Calculated properties

## SnZn2AuSr (No. 107)
PET-OMat-S (machine-learned potential) results
bulk modulus: 53 GPa

## GaPd2Sc2 (No. 71)
PBEsol results
bulk modulus: 120 GPa

## Ga5PAs3Sb (No. 160)
PBEsol results
bulk modulus: 66 GPa

## Ag3K2RbC6 (No. 12)
r²SCAN results
bulk modulus: 31 GPa